Within r2SCAN+rVV10, a top La atom (originally bonded to 9 F) carrying 2 acac (the surface has 2 F fewer) on LaF<sub>3</sub>(0001) (surface area of 1.33 nm² per cell) (remark: a state may be metastable) is found to have a Bader atomic charge of La of 2.38 e, a total ligand charge from Bader analysis of -1.48 e, a displacement of the La atom toward the vacuum of 0.14 Å, a shortest surface bond of the La atom of 2.39 Å and a residual coordination number of the La atom to the surface of 7.